When CuAu-ordered Ga2AsP [P-4m2] is calculated with DFT-PBEsol, the energy of mixing from GaP and GaAs in the F-43m structure is 6.942 meV/atom.